Calculated properties

HISS + one-dimensional multiphonon theory with HSE06 coupling run on monoclinic HfO2, Hf-site Au (Au_Hf), net spin 1 μB at charge -4 and 0 μB at charge -5 (remark: it has rearranged away from the named sites; one charge is never the lowest (negative U); an unsure charge correction; other routes probably dominate; the repulsion is overstated; such values missed their lab check badly, and real capture can be far faster) finished: direct multiphonon capture cross-section at 300 K (electron capture at charge -4) = 1.4e-22 cm²
DD-r2SCAN + one-dimensional multiphonon theory with HSE06 coupling run on diamond cubic Si (space group Fd-3m), Ir in an interstitial position (Ir_i), net spin 1 μB at charge 0 and 0 μB at charge -1 (remark: from an extrapolated curve; other routes probably dominate; such values missed their lab check badly, and real capture can be far faster) finished: direct multiphonon capture cross-section at 300 K (hole capture at charge -1) = 2.7e-18 cm²
HSE06 + one-dimensional multiphonon theory run on baddeleyite (ZrO2), Zr-site Co (Co_Zr), net spin 4 μB at charge -1 and 3 μB at charge -2 (remark: the host also self-traps holes; from an extrapolated curve; other routes probably dominate; depends on where the coupling is taken; such values missed their lab check badly, and real capture can be far faster) finished: direct multiphonon capture cross-section at 300 K (hole capture at charge -2) = 1e-16 cm², direct multiphonon capture cross-section at 150 K (hole capture at charge -2) = 6e-17 cm², direct multiphonon capture cross-section at 450 K (hole capture at charge -2) = 2.6e-16 cm², direct multiphonon capture coefficient at 300 K (hole capture at charge -2) = 6.7e-10 cm³/s, activation energy of the capture cross-section near 300 K (hole capture at charge -2) = 0.05 eV
r2SCAN + one-dimensional multiphonon theory with HSE06 coupling run on monoclinic InGaZnO4 (space group P2/m), missing O atom complexed with a missing Ga atom (V_O–V_Ga), with its cations ordered, on the O site with 2 Ga + 2 Zn neighbours at a mean 1.99 Å, net spin 2 μB at charge +1 and 1 μB at charge 0 (remark: one charge is never the lowest (negative U); other routes probably dominate; depends on where the coupling is taken; such values missed their lab check badly, and real capture can be far faster) finished: direct multiphonon capture cross-section at 300 K (electron capture at charge +1) = 3.5e-22 cm²
HISS + one-dimensional multiphonon theory with HSE06 coupling run on β-Ga2O3 (space group C2/m), missing Ga atom (V_Ga), on the Ga site with 4 O neighbours at a mean 1.84 Å, net spin 1 μB at charge 0 and 2 μB at charge -1, in a metastable form at charge 0 (remark: one charge is never the lowest (negative U); may be a broken-symmetry spin state; the host also self-traps holes; from an extrapolated curve; other routes probably dominate; such values missed their lab check badly, and real capture can be far faster) finished: direct multiphonon capture cross-section at 300 K (hole capture at charge -1) = 5.3e-15 cm²
HISS + one-dimensional multiphonon theory with HSE06 coupling run on β-Si3N4, antisite N on the Si sublattice (N_Si), net spin 1 μB at charge -2 and 0 μB at charge -3 (remark: from an extrapolated curve; other routes probably dominate; depends on where the coupling is taken; such values missed their lab check badly, and real capture can be far faster) finished: direct multiphonon capture cross-section at 300 K (hole capture at charge -3) = 3e-19 cm²
HSE06 + one-dimensional multiphonon theory run on hexagonal GaN, H in an interstitial position (H_i), net spin 1 μB at charge 0 and 0 μB at charge -1 (remark: one charge is never the lowest (negative U); such values missed their lab check badly, and real capture can be far faster) finished: direct multiphonon capture cross-section at 300 K (electron capture at charge 0) = 5.5e-14 cm², direct multiphonon capture cross-section at 150 K (electron capture at charge 0) = 8.3e-14 cm², direct multiphonon capture cross-section at 450 K (electron capture at charge 0) = 4.1e-14 cm², direct multiphonon capture coefficient at 300 K (electron capture at charge 0) = 1.4e-06 cm³/s, activation energy of the capture cross-section near 300 K (electron capture at charge 0) = -0.02 eV
r2SCAN + one-dimensional multiphonon theory with HSE06 coupling run on 4H-SiC, Au in an interstitial position (Au_i), net spin 1 μB at charge 0 and 0 μB at charge -1, in a metastable form at charge 0 (remark: one charge is never the lowest (negative U); from an extrapolated curve; other routes probably dominate; such values missed their lab check badly, and real capture can be far faster) finished: direct multiphonon capture cross-section at 300 K (hole capture at charge -1) = 9.3e-24 cm²